## Sr4ZnIn3 in P4/mmm, (110) surface plane, 11.1 Å thick film
DFT-HSE06 results
theoretical band gap: 0.00 eV

## Hf4NbC5 in I4/m, (100) surface plane, 14.5 Å thick film
DFT-HSE06 results
theoretical band gap: 0.00 eV

## MgSc2Au2 in P4/mbm, (100) surface plane, 11.5 Å thick film
MS-B86bl results
theoretical band gap: 0.00 eV

## CuGe in P6_3/mmc
DFT-HSE06 results
theoretical band gap: 0.00 eV

## TaCo6Si6 in P6/mmm, (10-11) surface, 10.9 Å film
DFT-PBEsol results
theoretical band gap: 0.00 eV

## Hf2Au8Zn in Immm, (001) surface plane, 6.3 Å thick film
DFT-HSE06 results
theoretical band gap: 0.00 eV

## HBiSe2O6 in Cc, sheet, 3 layers
DFT (LDA) results
theoretical band gap: 3.09 eV

## ordered Cd0.75Zn0.25Se0.75Te0.25 in Cm, (010) surface plane, 6.4 Å thick film
HISS results
theoretical band gap: 2.94 eV

## Au8Ag3 in C2/m, (100) surface plane, 4.4 Å thick film
HISS results
theoretical band gap: 0.00 eV

## Au6Ag5Cu in Immm
HSE12s results
theoretical band gap: 0.00 eV

## Rb2HOBr in P2_1/m, (010) surface plane, 8.8 Å thick film
DFT-HSE06 results
theoretical band gap: 4.59 eV

## Mg2PtAl in P6_3/mmc
optPBE-vdW results
theoretical band gap: 0.00 eV

## SmTlSe2 in R-3m
DFT-HSE06 results
theoretical band gap: 0.00 eV

## NbCoPb in F-43m
HISS results
theoretical band gap: 1.27 eV

## Pb2CdS3 in Cmcm, (001) surface plane, 11.7 Å thick film
HSE12 results
theoretical band gap: 2.10 eV

## MnCoTe2 in P-4m2, freestanding sheet, 2-layer-thick film
DFT-HSE06 results
theoretical band gap: 0.00 eV